Calculated properties

crystal & space group & method & CdZnIn₄O₈–CdZnAl₄O₈ mixing energy (R3m endmembers as reference) [meV per atom] \\
\hline
CdZnAl3InO8 & Cm & DFT-LDA & 58.57 \\